Calculated properties

compound & symmetry & system & functional & remark & highest zone-center phonon frequency [cm-1] \\
\hline
Mn2B2Si & Cmmm & -0.8% biaxial strain in the (001) plane & PBEsol & without LO-TO splitting & 982 \\